First-principles data

Within r2SCAN meta-GGA, interstitial Pt diffusion in hexagonal AlCTi2 (P63/mmc) is found to have a μ(Pt) at the transition state of 0 Bohr magnetons, a transition-state relaxation volume of 12.3 Å³, a minimum Pt-Al distance at the transition state of 2.31 Å and a minimum Pt-Ti distance at the transition state of 2.58 Å.